Computed values

C11b NbSi2, +6.75% shear strain between [100] and [001] | r²SCAN+SOC | electronic density of states near the Fermi level (within about 0.2 eV): 0.298 states/eV per atom | ⟨vF⟩: 7.101 10⁵ m/s